First-principles data

Ir2Co3PtAl2 [Pmmm], +1% biaxial strain in the (001) plane by r²SCAN => mean density of states in a window of roughly ±0.2 eV centred on EF 0.466 states/eV per atom, spin polarisation of the electronic states near the Fermi level -43.31 %, largest single-site spin moment (m_max) 1.968 Bohr magnetons, E_strained − E_unstrained 2.054 meV per atom, average of the two in-plane principal stresses (tension taken as positive) 2.484 GPa
MgFeO2 [Pmmm] by GGA-PBEsol => magnetic moment 0.0 μB per atom
monoclinic C4H9NO4Se [Pc] by HSE06+D3(BJ) => computed band gap 5.2 eV
ErAgIn [P-62m] by MACE-MPA-0 (machine-learned potential) => c44 39.03 GPa, Voigt-Reuss-Hill Poisson ratio ν_VRH 0.273, polycrystalline longitudinal sound velocity 3.489 km/s, transverse wave speed cT in a polycrystalline solid 1.951 km/s, elastic Debye temperature θD 225.1 K
orthorhombic ZrPdSi [Pnma], biaxial ε∥ = +1.5%, (001) plane by HISS => computed band gap 0.0 eV
C5H4Br2OS2 [C2/c], at 1 GPa by HLE16 => mh* (harmonic average over directions) 1.408 m0
orthorhombic Ta2Ni3PdAu2 [C222] by r2SCAN+rVV10 => mean density of states in a window of roughly ±0.4 eV centred on EF 0.710 states/eV per atom
tetragonal TiCo2Sn [P4/mmm], biaxial ε∥ = -1%, (001) plane by mBEEF => computed band gap 0.0 eV
PuRu3C [Pm-3m] by PET-OMat-S (machine-learned potential) (remark: without LO-TO splitting) => highest phonon wavenumber at q = 0 (without LO–TO splitting) 431 cm-1
rhombohedral In6GaAs6Sb [R3m], biaxial ε∥ = +3.6%, (0001) plane by PET-OMat-S (machine-learned potential) => cell volume per atom 31 A^3/atom
monoclinic C2H5F6N2Bi [P2_1/c] by rVV10 => compression modulus 13 GPa
monoclinic Ag2SbGaTe4 [C2] by AM05 => computed band gap 0.5 eV
triclinic C4H12F4O2Se2Sn2 [P-1] by HSE06+D3 => computed Eg^dir 5.111 eV
SrSnO3 [Imma], +3.6% uniaxial strain along [010] by mTASK (remark: doubtful) => mh* (harmonic average over directions) 1.671 m0
cubic Fe3Al [Fm-3m], -2.4% strain applied along the [111] axis by PET-OMat-S (machine-learned potential) => cell volume per atom 12 A^3/atom
CoPtNi2Si4 [Pm], -1% uniaxial strain along [100] by PET-OMat-S (machine-learned potential) => cell volume per atom 13 A^3/atom